DFT results

Q: What does DFT-LDA give for an isolated sheet of rhombohedral molybdenum disulfide (2-layer-thick film) (remark: doubtful)?
A: The electron affinity is 4.49 eV.
Experimentally, MoS2 (P63/mmc) has an electron affinity of 4 eV.